crystal, space group, case, method, remark, result
"one Mn atom on free-standing monolayer h-BN with a 21.8° tilt boundary of pentagons and heptagons, with N-N bonds", -, -, HSE06+rVV10 on r2SCAN+rVV10 geometries, "not checked against measurements; a trap on the path costs more to leave; from below, a trap on the path costs more to leave", barrier to pass through the sheet from where it lands (from above) 1.54 eV; barrier to pass through the sheet from where it lands (from below) 1.49 eV
the gas-phase dissociative electron attachment e⁻ + AlMe2(OCH2CF3) → AlMe(OCH2CF3) + CH3⁻, -, -, r2SCAN-D4//ωB97X-D3(BJ), not checked against measurements, thermochemical threshold energy at 0 K 3.41 eV
gaseous HfCl3(AsH3), -, name: (arsine)trichlorohafnium, ωB97M-V//ωB97X-D3(BJ), not checked against measurements, adiabatic ionization energy 6.14 eV
solution-phase reaction SiH₂(NH₂)(NHSiH₃) + H₃PO₄ → P(O)(OH)₂(OSiH₂NH₂) + SiH₃(NH₂) (solvent: water), -, "in pure water, 1 M undissociated molecules, continuum solvation only", ωB97M-V/SMD//B3LYP-D4, checked against only a few measurements, Gibbs energy of reaction at 25 °C -42.9 kJ/mol; electronic energy of reaction -56.5 kJ/mol
crystal-to-vapor transition 1/2 In₂I₆ → InI₃, -, "molecular crystal, sp. gr. P21/c, Z(primitive) = 2, assumed isotypic with the Ga analogue", rev-vdW-DF2, "this method missed its lab check on differences between like compounds; the real compound may be bridged, and far less volatile; this functional's sublimation energies depend on the pseudopotentials", static sublimation energy (no vibrations) 116.1 kJ/mol; sublimation enthalpy at 298 K 111.2 kJ/mol
freestanding (100)-oriented antipolar Pbca Hf₀.₅Zr₀.₅O₂ thin film with a thickness of 6 cation layers, -, "hkl relative to a 10.0 Å × 5.2 Å × 5.1 Å cell, alternating Hf and Zr cation planes, each surface covered with 3 H₂O per 27 Å² cell", HSE06 on r2SCAN+rVV10 geometries, this method missed its lab check; some molecules are loosely bound and turn easily; sensitive to the arrangement of H; the k-mesh can miss a band edge, "ionisation energy (from the bulk band edge, face with the higher vacuum level) 8.69 eV; ionisation energy (from the bulk band edge, face with the lower vacuum level) 7.30 eV"
"polar o-HfO₂ (100) (bulk Pmn2_1, free-standing slab, 8 cation layers)", -, "indexed with a = 3.4 Å, b = 5.1 Å, c = 3.8 Å, no adsorbates", r2SCAN+rVV10, not checked against measurements, polar displacement in the film's middle as a share of the bulk's (along the bulk's direction) 101 %; polar displacement of the cations relative to the anions in the film's middle (in-plane magnitude) 0.318 Å; polar displacement of the cations relative to the anions in the film's middle (out-of-plane magnitude) 0.000 Å
ZB indium arsenide, -, Er atom occupying an In lattice site, r2SCAN+rVV10, -, Bader charge of the Er atom (defect charge 0) 1.72 e
isolated neutral H–Bi atom pair, -, "lowest electronic state found, unrestricted calculation", scalar-relativistic r2SCAN, -, expectation value of S² (1.3 Å apart) 2.01; expectation value of S² (1.4 Å apart) 2.01; expectation value of S² (1.5 Å apart) 2.01
5-layer stack of MoS2 in AbA CaC AbA BaB AbA stacking, -, "registry given bottom first, anions in caps", optB86b-vdW, not checked against measurements, spacing between the facing atomic planes of layers 1 and 2 (from the bottom) 3.038 Å; spacing between the facing atomic planes of layers 2 and 3 (from the bottom) 3.037 Å; spacing between the facing atomic planes of layers 3 and 4 (from the bottom) 3.058 Å; spacing between the facing atomic planes of layers 4 and 5 (from the bottom) 3.060 Å
Ir(111) with one fcc-bound O atom per four top-layer Ir atoms (2×2 periodicity), -, "O atom (bonded to H and C, and to Ir of the surface; donating an H bond to O) of intact adsorbed iPrOH, surface coverage 0.98 nm⁻²", PBEsol ΔSCF on r2SCAN+rVV10 geometries, not checked against measurements, "core-level O 1s binding-energy shift (relative to O bonded to H and C in gaseous iPrOH, after adding the adsorbate-free surface's work function) -0.08 eV"
C, Fd-3m, "interstitial N, charge -1, no free-carrier scattering, 1e20 defects/cm³", r2SCAN + T-matrix and Boltzmann transport, this method missed its lab check on dopants that give free carriers, lattice thermal conductivity at 200 K 1960 W/(m K); lattice thermal conductivity at 400 K 651 W/(m K); lattice thermal conductivity at 600 K 498 W/(m K)
amorphous InGaZnO₄, -, "Ga atom (neighbours O at 1.84, 1.88, 2.01 and 2.02 Å; H at 1.67 Å; nearest metal Zn at 3.11 Å; 1.67 Å from the defect) at an O vacancy holding one H (charge -1; as H on metal; the missing O was bonded to 1 In, 1 Ga and 2 Zn; nearest metals Ga at 1.7 Å, Zn at 2.0 Å, Zn at 2.4 Å, In at 3.1 Å and Ga at 3.2 Å)", HSE06 on r2SCAN geometries, "such values missed their lab check; a learned potential made the glass; it may ionize in a larger cell; metals trap two of the electrons, and in HSE06 such forms are almost never as stable as charge +1", quadrupole coupling C_Q of ⁷¹Ga 23.3 MHz; field-gradient asymmetry η 0.45
the reaction MoOCl4(g) + 5 SiH4(g) → MoSi2(s) + 2 SiCl2(g) + SiO(g) + 10 H2(g), -, -, ωB97M-V with measured sublimation enthalpies and rev-vdW-DF2's formation energy of the solid, this method missed its lab check, reaction enthalpy at 298 K -2.01 eV
α-cristobalite SiO₂(101) with 4.9 Q³ silanols/nm², -, "surface O atom (bonded to H and Si, and to Al of the adsorbate; level with the adsorbate-free surface's top heavy atom) beside the adsorbed product of the step O-AlCl2* + NH3 → O-AlCl(NH2)* + HCl (earlier: AlCl3 monomer binds at O-H and loses Cl as HCl), surface coverage 0.61 nm⁻²", r2SCAN on r2SCAN+rVV10 geometries, the product may have lower forms, "Bader charge of O (ground state) -1.51 e; Bader charge of O (with the core hole, counting its charge) -0.92 e"
"H-precovered Si₀.₂₅Ge₀.₇₅(001)-(2×1), reaction site excepted", -, "reaction SiHCl3(g) → SiHCl2* + Cl* (dissociative adsorption) at the two atoms of one dimer (bare Si and bare Si), lateral cell area of 2.51 nm²", transition-state theory on r2SCAN+rVV10, this method missed its lab check on barriers; one random arrangement of the alloy, "log10 of the rate of crossing the barrier in s⁻¹ (from the gas at 1 Torr, per free site, 300 °C) 1.8; log10 of the rate of crossing the barrier in s⁻¹ (from the gas at 1 Torr, per free site, 400 °C) 1.7; log10 of the rate of crossing the barrier in s⁻¹ (from the gas at 1 Torr, per free site, 500 °C) 1.7; log10 of the rate constant of crossing the barrier in s⁻¹ (from the adsorbed state, 300 °C) 9.9; log10 of the rate constant of crossing the barrier in s⁻¹ (from the adsorbed state, 400 °C) 10.2; log10 of the rate constant of crossing the barrier in s⁻¹ (from the adsorbed state, 500 °C) 10.4"